Simulation summary

PBEsol predicts that the (1 1 0) face of Mn4FePtNi4 (space group P4mm) (8.2 Å film) has a vacuum work function of 4.8 eV.
LDA gives a (001) slab of CaIn2Ir4Ge4 (about 13 Å thick (on the ordered crystal's own axes)) a vacuum work function of 5.0 eV.
r²SCAN gives the (1 0 0) face of Nb6MoRu (space group I4/mmm) (9.1 Å film) a vacuum work function of 4.4 eV.
PBEsol predicts that the (1 1 0) face of PdHg (space group P2_13) (11.0 Å film) has a vacuum work function of 4.6 eV.
PBEsol predicts that the (010) surface of La2Cu2O5 (space group Pbam) (20.8 Å film) has a vacuum work function of 4.2 eV.
MS-PBEl predicts that the (0 1 0) face of TiWB2 (space group Pmc2_1) (13.4 Å film) has a vacuum work function of 4.4 eV.
HISS gives the (10-10) face of Zr2Sn (space group P6_3/mmc) (8.7 Å film) a vacuum work function of 4.0 eV.
r²SCAN+SOC gives a 2D sheet of WOF3 (space group Cmcm) (1 layer) a vacuum work function of 5.6 eV.